DFT results

* O4 Ru1 Zr1 (I41md): HSE06 hybrid DFT calculated band gap 1.6 eV
* IrTeF7 (C2): r2SCAN+rVV10 calculated band gap 1.9 eV
* As2 Cr1 Sn1 Sr1 (R-3m): r2SCAN meta-GGA calculated band gap 0.0 eV
* Ac1 Mo2 O12 Ra4 Th1 (Cc): HSE06 hybrid DFT calculated band gap 1.6 eV
* ScNb(BO3)2 (R-3): HSE06 hybrid DFT calculated band gap 2.1 eV
* Fe1 Ga2 O12 Pr2 Re1 Sr2 (C2/c): HSE06 hybrid DFT (remark: 4f levels left out) calculated band gap 1.5 eV
* Ge1 Sb1 Se4 (R-3m): r2SCAN+rVV10 calculated band gap 0.0 eV
* Mn1 Sb3 (Im-3): r2SCAN meta-GGA calculated band gap 0.0 eV
* Mo1 Sn1 Ti2 (Cmcm): r2SCAN meta-GGA calculated band gap 0.0 eV
* TiV2Ge (P42/mmc): r2SCAN meta-GGA calculated band gap 0.0 eV
* Mn2 Sc1 Si2 (I4/mmm): HSE06 hybrid DFT calculated band gap 0.0 eV
* H11 N30 Re1 Si18 (P1), start: r²SCAN: GW (G₀W₀@r2SCAN) calculated band gap 2.8 eV